First-principles data

Mn<sub>3</sub>Pt<sub>7</sub> (space group Cmmm, #65) / r²SCAN / formation energy: -0.56 eV/atom
Cs<sub>2</sub>Ca<sub>3</sub>I<sub>8</sub> (space group C2/m, #12) / HSE06 / calculated least direct gap: 4.97 eV
scheelite-type calcium molybdate, spin-unpolarized / r²SCAN / formation energy: -2.75 eV/atom; vs measured: CaMoO4 (I41/a): formation enthalpy -1541.4 kJ/mol (single crystal, 298 K)
CaCd2As2 (space group P-3m1), (10-11) surface / r2SCAN+rVV10 / surface energy: 0.62 J/m2